First-principles data

Calculations on CrAc2TeO8 in P-1, no. 2 with r2SCAN meta-GGA yield a field gradient Vzz (Te) of 12.9 ×10²¹ V/m² and a field gradient's asymmetry (Te) of 0.85.